Calculated properties

With DFT (r2SCAN), we obtain for an In atom (bonded to 6 O at 2.07 to 2.39 Å) in InGaZnO4 (amorphous, low density, 5.24 g/cm³) (pristine, quenched model 6) (remark: such values missed their lab check, which had only other elements; a learned potential made the glass) a C_Q (e²qQ/h) of ¹¹⁵In of 220 MHz and an EFG asymmetry parameter η of 0.75.
With rev-vdW-DF2//r2SCAN+rVV10, we obtain for the reaction [C4H12NSi]* + Ru(PhEt)(Et-chd) → [C4H12NSi]Ru(PhEt)* + Et-chd (Ru(PhEt)(Et-chd) = (1-ethyl-1,4-cyclohexadiene)(ethylbenzene)ruthenium) at a full inhibitor layer of bis(dimethylamino)dimethylsilane (bound by SiMe2(NMe2)2 + H* → SiC4H12N* + C2H7N; 0.7 per nm²) on model SiOCH: methylated a-SiO2, 2.8 Si-CH3 nm⁻², 1.4 OH nm⁻² (simulation cell cross-section 1.45 nm²) (remark: not checked against measurements; from a constrained structure, not a true saddle; one patch of a glass that a learned potential made; the slab may have a lower form) an E_TS relative to the separated reactants of 2.21 eV and an activation energy E_a referenced to the adsorbed state of 2.86 eV.